Simulation summary

When Na2MnSnS4 (I-4) (+3% biaxial strain in the (001) plane) is calculated with PBEsol+DMFT, the largest screened d-shell local moment in the paramagnetic phase is 4.773 μ_B and the maximum equal-time d-shell moment is 4.798 μ_B.
When tetragonal RuCu8 (I4/mmm) (at the lattice parameters of RuNi8) is calculated with PBEsol+DMFT, the largest screened d-shell local moment in the paramagnetic phase is 0.333 μ_B, the maximum equal-time d-shell moment is 1.451 μ_B and the mass enhancement factor is 1.175.
We ran PBEsol+DMFT on orthorhombic HfTiSi (Ima2) and found that its largest screened d-shell local moment in the paramagnetic phase is 0.108 μ_B, its maximum equal-time d-shell moment is 1.623 μ_B and its mass enhancement factor is 1.101.
When cubic ScRu2Ga (Fm-3m) is calculated with PBEsol+DMFT, the largest screened d-shell local moment in the paramagnetic phase is 0.151 μ_B, the maximum equal-time d-shell moment is 1.470 μ_B and the mass enhancement factor is 1.188.